Calculated properties

Task: estimate the RPBE on r2SCAN+rVV10 geometries result for an orthorhombic (Pca2_1) HfO$_{2}$(111) ferroelectric capacitor with Ru(0001) electrodes at zero bias (6 cation planes thick, hcp Ru strained to fit the film, abrupt single-domain model, polarization counted from cubic fluorite, with 1/2 O removed for each outermost cation at its top interface, polarized toward the top interface) (remark: not checked against measurements).
Answer: electron barrier shift ΔΦ$_{e}$ at the upper interface (nonstoichiometric minus stoichiometric) -0.44 eV